Computed values

r2SCAN+rVV10 run on a single Al adatom at a close-packed step of Ni(100) finished: energy at the step's foot relative to the terrace = -0.448 eV
rev-vdW-DF2 run on clean Ir(111), band of the wag of NH2 bonded to two Ir (the higher in wavenumber of 2 such; one mode per cell) at the reacting site after the step N2H4 → NH2* + NH2* (N2H4 dissociates at its N-N bond), 1.0 nm² cell (remark: such values missed their lab check in r2SCAN+rVV10; the product may have lower forms) finished: harmonic wavenumber = 841 cm-1